First-principles data

* monoclinic Sr$_7$MgW$_{16}$O$_{48}$ (strontium magnesium tungsten oxide) (C2/m): r2SCAN+U ΔH$_f$ -2.4 eV atom⁻¹
* tetragonal V-Co-Pt compound VCoPt$_2$ (P4/mmm), neutral Vac$_{Co}$ center: r2SCAN vacancy-induced change in total magnetic moment 1.44 μB
* hexagonal CdWN$_2$ (cadmium tungsten nitride) (P6$_3$mc): r2SCAN+rVV10 net spin moment 0.0 μB per atom
* tetragonal Ti-Pd-Zn compound TiPd$_2$Zn (I4/mmm): r2SCAN cell volume per atom 15 Å^3/atom
* trigonal Mg$_4$V$_2$O$_9$ (magnesium vanadium oxide) (P$\bar{3}$c1): r2SCAN net spin moment 0.0 μB per atom
* trigonal MgZn$_2$As$_2$ (magnesium zinc arsenide) (P$\bar{3}$m1): HSE06+D3 ΔH$_f$ -0.4 eV atom⁻¹
* trigonal Sc$_2$Zr$_3$N$_4$ (scandium zirconium nitride) (P$\bar{3}$m1), (10$\bar{1}$2) surface: r2SCAN workfunction 3.1 eV
* orthorhombic Cd$_5$OS$_4$ (Cmc2$_1$): HSE06+D3 calculated VBM–CBM gap 1.6 eV
* rhombohedral Hf$_5$N$_4$ (hafnium nitride) (R$\bar{3}$m), anion: N: r2SCAN hydrolysis energy (forming NH$_3$) -2.62 eV per H₂O
* tetragonal ZnCa$_2$AsN(1 0 1) slab (P4/mmm): r2SCAN E$_{vac}$ − E$_{VBM}$ 3.0 eV
* monoclinic Ga$_2$Ag$_2$Te$_3$Se(1 1 $\bar{1}$) slab (C2): r2SCAN+rVV10 specific surface energy 0.4 J m-2
* orthorhombic Ca$_3$InP$_3$ (calcium indium phosphide) (Pnma): r2SCAN+rVV10 cell volume per atom 24 Å^3/atom
* rhombohedral Hf$_2$CN (R$\bar{3}$m): OFR2 ΔH$_f$ -1.5 eV atom⁻¹
* orthorhombic Mg-Ni-Ga compound Mg$_3$Ni$_2$Ga$_9$(1 3 0) slab (Immm), treated as non-magnetic: r2SCAN+rVV10 specific surface energy 1.1 J m-2
* tetragonal Sr$_4$Ca$_{11}$AgO$_{16}$ (strontium calcium silver oxide) (I4/mmm): r2SCAN theoretical density 4.09 g/cm3, E$_{hull}$ (compound itself excluded from the hull) 69 meV atom⁻¹, atomization energy per atom 5.36 eV atom⁻¹
* monoclinic K$_4$Nb$_2$O$_7$ (potassium niobium oxide) (C2/m): r2SCAN net spin moment 0.0 μB per atom
* monoclinic Hf$_5$TaC$_4$ (hafnium tantalum carbide) (C2/m): r2SCAN net spin moment 0.0 μB per atom
* NbSi (Cmcm), (101) surface: r2SCAN+rVV10 specific surface energy 1.7 J m-2
* orthorhombic Zr$_3$Co$_2$Ge$_3$ (zirconium cobalt germanide) (Cmcm): r2SCAN theoretical density 7.71 g/cm3, E$_{hull}$ (compound itself excluded from the hull) 26 meV atom⁻¹, atomization energy per atom 5.47 eV atom⁻¹, density of states at the Fermi level 0.58 per eV per atom
* trigonal HfCu$_2$P$_2$ (hafnium copper phosphide) (P$\bar{3}$m1), (0001) surface: r2SCAN specific surface energy 0.7 J m-2
* orthorhombic LaMgAl$_3$O$_7$ (lanthanum magnesium aluminum oxide) (Cmm2): HSE06 calculated smallest valence-to-conduction band separation at the same k-point 5.69 eV
* rhombohedral Y$_3$ScO$_6$ (yttrium scandium oxide) (R$\bar{3}$): r2SCAN self-trapped hole level depth 1.47 eV, self-trapping energy of the hole polaron 0.48 eV
* triclinic Ta$_7$Ag$_4$SbF$_{48}$ (P1): HSE06 calculated VBM–CBM gap 3.1 eV
* hexagonal Ta$_3$SeI$_7$ (P6$_3$mc): r2SCAN+rVV10 ΔH$_f$ -0.6 eV atom⁻¹